Calculated properties

## regular Si–Si pair bond in the near-interface region of Si4O5N2 on Si(001), 1.0 Å into the Si from interface 1
HISS results
remark: one site in one model; one charge is only metastable; the same calculation in HSE06 missed its lab check
ε(+2/0) − E_VBM, Si: -0.54 eV

## an N vacancy near the interface of Si3N4 on Si(001), 0.1 Å into the Si from interface 1
r2SCAN results
remark: one site in one model; the same calculation in HSE06 missed its lab check
ε(+1/0) − E_VBM, Si: 0.10 eV
ε(0/-1) − E_VBM, Si: 0.55 eV

## SiO2 on (001) silicon (model 3), Si dangling bond (backed by three Si, a model of the Pb1 centre) near the interface, 1.1 Å into the Si from interface 1
HISS results
remark: one site in one model; one charge is only metastable; the same calculation in HSE06 failed its lab check
ε(0/-1) − E_VBM, Si: 1.42 eV

## a Si dangling bond (backed by two Si and one O) near the interface of HfO2/SiO2 on Si(001), 0.5 Å into the Si from interface 4, the lower (001) face of Si against SiO2
TASK results
remark: one site in one model; one charge is only metastable; the same calculation in HSE06 failed its lab check
ε(+1/0) − E_VBM, Si: -0.19 eV

## Si dangling bond back-bonded to three Si atoms near the HfO2/Si(001) interface, 0.6 Å into the Si from interface 1, the upper (001) face of Si against HfO2
HSE06 results
remark: one site in one model; this method failed its lab check
ε(0/-1) − E_VBM, Si: 0.85 eV
separation of the Si conduction-band bottom from the 0/-1 charge-state transition level, E_CBM − ε: 0.27 eV
thermodynamic charge-state transition energy (0/-1) measured from the valence band top of amorphous HfO2: 3.03 eV
(0/-1) charge transition level below the CBM of amorphous HfO2: 2.52 eV

## an O vacancy near the interface of Hf0.5Zr0.5O2/SiO2 on Si(001), 2.2 Å into the amorphous SiO2 from interface 1, the upper (001) face of Si against SiO2, at a site bonded to 2 Si
HSE06 results
remark: one site in one model; one charge is only metastable; not converged with the cell's size; this method missed its lab check
ε(+2/+1) − E_VBM, Si: -0.96 eV
separation of the Si conduction-band bottom from the +2/+1 charge-state transition level, E_CBM − ε: 2.08 eV
thermodynamic charge-state transition energy (+2/+1) measured from the valence band top of amorphous SiO2: 2.84 eV
(+2/+1) charge transition level below the CBM of amorphous SiO2: 4.63 eV
thermodynamic charge-state transition energy (+2/+1) measured from the valence band top of amorphous Hf0.5Zr0.5O2: 2.15 eV
(+2/+1) charge transition level below the CBM of amorphous Hf0.5Zr0.5O2: 3.16 eV

## Si dangling bond with two N and one O back bonds near the Si(001)/Si2N2O interface, 3.4 Å into the amorphous Si2N2O from interface 2
HISS results
remark: one site in one model; one charge is only metastable; the same calculation in HSE06 missed its lab check
ε(+1/0) − E_VBM, Si: 1.99 eV
ε(+1/-1) − E_VBM, Si: 1.93 eV
ε(0/-1) − E_VBM, Si: 1.86 eV